{"formula": "Ir-doped Cu(100) with 0.25 ML Ir substituted in the surface layer", "xc": "PBEsol", "remark": "the added element's arrangement is assumed", "work function [eV]": 5.09}